compound & case & theory & remark & log10 of the elementary-step rate per free surface site in s⁻¹ from the gas at p = 1 Torr and T = 25 °C & log10 of the elementary-step rate per free surface site in s⁻¹ from the gas at p = 1 Torr and T = 250 °C & log10 of the elementary-step rate per free surface site in s⁻¹ from the gas at p = 1 Torr and T = 600 °C & base-10 logarithm of the first-order rate constant in s⁻¹ for reaction of the adsorbed reactant at 25 °C & base-10 logarithm of the first-order rate constant in s⁻¹ for reaction of the adsorbed reactant at 250 °C & base-10 logarithm of the first-order rate constant in s⁻¹ for reaction of the adsorbed reactant at 600 °C \\
\hline
β-Si3N4(0001) with a mixed termination of 6.0 NH2 nm⁻² and 6.0 NH nm⁻² & etch step (*N)2SiF2 + MeOH(g) → (*N)SiF2(OCH3) + *NH (MeOH breaking the Si-N back bond; once the site has reacted with 1 HF; the site also has a dative bond to *NH2), 1.50 nm² supercell & transition-state theory on HSE06-D3(BJ)//r2SCAN+rVV10 & r2SCAN+rVV10 missed its lab check on barriers & -24.1 & -13.7 & -8.0 & -22.2 & -8.2 & -0.7 \\